{"formula": "α-V3S", "xc": "phonons alone in r²SCAN, at 300 K", "conduction-electron mean free path at room temperature calculated with r2SCAN plus any correction for spin-orbit interaction [nm]": 1.3, "phonon contribution to the electrical resistivity at room temperature at the r2SCAN level, with any spin-orbit coupling (SOC) correction included [micro-ohm cm]": 185.84}
{"formula": "PdAl2", "sg": "Fm-3m", "xc": "phonons alone in r²SCAN, at 300 K", "conduction-electron mean free path at room temperature calculated with r2SCAN plus any correction for spin-orbit interaction [nm]": 13.1, "intrinsic (phonon-limited) resistivity ρ at room temperature [micro-ohm cm]": 6.37}
{"formula": "Zr3SbN", "sg": "Cmcm, No. 63", "xc": "the Boltzmann equation for a metal (on r²SCAN's electron-phonon coupling, with PBEsol's spin-orbit correction)", "conduction-electron mean free path at room temperature calculated with r2SCAN plus any correction for spin-orbit interaction [nm]": 4.5, "intrinsic (phonon-limited) resistivity ρ at room temperature [micro-ohm cm]": 61.64, "r2SCAN resistivity of a square wire of width 8 nm at room temperature, including any spin-orbit correction [micro-ohm cm]": 66.6, "Drude relaxation time at room temperature (r2SCAN, with any spin-orbit correction) [fs]": 10.6, "r2SCAN electrical resistivity anisotropy ratio (max/min, including any SOC correction)": 2.30, "phonon-limited resistivity at room temperature along the most conductive direction (r2SCAN, with any spin-orbit correction) [micro-ohm cm]": 47.63}
{"formula": "PdAsSe", "sg": "P213, No. 198", "xc": "phonons alone in r²SCAN, at 300 K", "conduction-electron mean free path at room temperature calculated with r2SCAN plus any correction for spin-orbit interaction [nm]": 5.7, "phonon contribution to the electrical resistivity at room temperature at the r2SCAN level, with any spin-orbit coupling (SOC) correction included [micro-ohm cm]": 38.15}
{"formula": "Sn2Te3", "sg": "P-3m1", "xc": "the Boltzmann equation for a metal (on r²SCAN's electron-phonon coupling, with PBEsol's spin-orbit correction)", "conduction-electron mean free path at room temperature calculated with r2SCAN plus any correction for spin-orbit interaction [nm]": 4.0, "phonon contribution to the electrical resistivity at room temperature at the r2SCAN level, with any spin-orbit coupling (SOC) correction included [micro-ohm cm]": 69.30, "r2SCAN resistivity of a square wire of width 8 nm at room temperature, including any spin-orbit correction [micro-ohm cm]": 93.8, "Drude relaxation time at room temperature (r2SCAN, with any spin-orbit correction) [fs]": 5.6, "resistivity anisotropy ρ_max/ρ_min": 1.08, "electron-phonon resistivity at room temperature along the direction of highest conductivity [micro-ohm cm]": 67.60}
{"formula": "Ni2CuB", "sg": "C2/m", "xc": "phonons alone in r²SCAN, at 300 K", "conduction-electron mean free path at room temperature calculated with r2SCAN plus any correction for spin-orbit interaction [nm]": 12.0, "intrinsic (phonon-limited) resistivity ρ at room temperature [micro-ohm cm]": 9.18}
{"formula": "Ag4Na8K", "sg": "I4/mmm, No. 139", "xc": "phonons alone in r²SCAN, at 300 K", "conduction-electron mean free path at room temperature calculated with r2SCAN plus any correction for spin-orbit interaction [nm]": 21.2, "phonon contribution to the electrical resistivity at room temperature at the r2SCAN level, with any spin-orbit coupling (SOC) correction included [micro-ohm cm]": 8.82}
{"formula": "SnZn2Ni5", "sg": "I4/mmm, No. 139", "xc": "the Boltzmann equation for a metal (on r²SCAN's electron-phonon coupling, with PBEsol's spin-orbit correction)", "conduction-electron mean free path at room temperature calculated with r2SCAN plus any correction for spin-orbit interaction [nm]": 11.3, "phonon contribution to the electrical resistivity at room temperature at the r2SCAN level, with any spin-orbit coupling (SOC) correction included [micro-ohm cm]": 9.58, "r2SCAN resistivity of a square wire of width 8 nm at room temperature, including any spin-orbit correction [micro-ohm cm]": 16.6, "Drude relaxation time at room temperature [fs]": 21.9, "r2SCAN electrical resistivity anisotropy ratio (max/min, including any SOC correction)": 1.54, "phonon-limited resistivity at room temperature along the most conductive direction (r2SCAN, with any spin-orbit correction) [micro-ohm cm]": 7.33}
{"formula": "Sc2MgO", "sg": "R-3m", "xc": "phonons alone in r²SCAN, at 300 K", "conduction-electron mean free path at room temperature calculated with r2SCAN plus any correction for spin-orbit interaction [nm]": 4.6, "phonon contribution to the electrical resistivity at room temperature at the r2SCAN level, with any spin-orbit coupling (SOC) correction included [micro-ohm cm]": 49.83}
{"formula": "GaZn5Rh6", "sg": "Cmmm, No. 65", "xc": "phonons alone in r²SCAN, at 300 K", "conduction-electron mean free path at room temperature calculated with r2SCAN plus any correction for spin-orbit interaction [nm]": 21.8, "phonon contribution to the electrical resistivity at room temperature at the r2SCAN level, with any spin-orbit coupling (SOC) correction included [micro-ohm cm]": 4.22}
{"formula": "SrRh12B6", "sg": "R-3m", "xc": "phonons alone in r²SCAN, at 300 K", "conduction-electron mean free path at room temperature calculated with r2SCAN plus any correction for spin-orbit interaction [nm]": 3.1, "phonon contribution to the electrical resistivity at room temperature at the r2SCAN level, with any spin-orbit coupling (SOC) correction included [micro-ohm cm]": 53.29}
{"formula": "TlPd7", "sg": "Fm-3m, No. 225", "xc": "the Boltzmann equation for a metal (on r²SCAN's electron-phonon coupling, with PBEsol's spin-orbit correction)", "conduction-electron mean free path at room temperature calculated with r2SCAN plus any correction for spin-orbit interaction [nm]": 6.0, "phonon contribution to the electrical resistivity at room temperature at the r2SCAN level, with any spin-orbit coupling (SOC) correction included [micro-ohm cm]": 22.44, "r2SCAN resistivity of a square wire of width 8 nm at room temperature, including any spin-orbit correction [micro-ohm cm]": 35.2, "Drude relaxation time at room temperature (r2SCAN, with any spin-orbit correction) [fs]": 13.8, "r2SCAN electrical resistivity anisotropy ratio (max/min, including any SOC correction)": 1.00, "phonon-limited resistivity at room temperature along the most conductive direction (r2SCAN, with any spin-orbit correction) [micro-ohm cm]": 22.44}